First-principles data

1. Pt6AuIn [P4/mmm], neutral C interstitial, 32-atom cell, from the pure elements: r2SCAN meta-GGA (remark: doubtful) formation enthalpy 1.6 eV
2. HfMoNiTi [F-43m], Ni_Ti⁰ defect, 32-atom cell, from the pure elements: SevenNet-0 (machine-learned potential) formation enthalpy 1.2 eV
3. Pt7Sn [Fm-3m], Pt_Sn⁰ defect, 32-atom cell, Pt-rich: BEEF-vdW (remark: doubtful: it includes the strain energy of another functional's geometry) formation enthalpy 0.1 eV
4. CaCuIn4 [P21/m], V_Cu⁰ defect, 24-atom cell, from the pure elements: optB88-vdW (remark: doubtful: it includes the strain energy of another functional's geometry) formation enthalpy 0.0 eV
5. C3Se2Y6 [C2/m], B_i⁰ defect, 33-atom cell, from the pure elements: HSE06 hybrid DFT (remark: doubtful: it includes the strain energy of another functional's geometry) formation enthalpy 1.2 eV
6. Ga9SrZn3 [P-1], Sr_i⁰ defect, 26-atom cell, from the pure elements: DFT (PBEsol) (remark: doubtful: a label or description may not fit the structure that was computed) formation enthalpy 0.0 eV
7. MoPd2 [I4/mmm], O_i⁰ defect, 27-atom cell, Pd-rich: DFT (PBEsol) formation enthalpy -0.5 eV
8. MgRh2Ni [I-4m2], neutral Mg-on-Rh antisite (site 1 of 2), 32-atom cell, from the pure elements: r2SCAN meta-GGA formation enthalpy -0.3 eV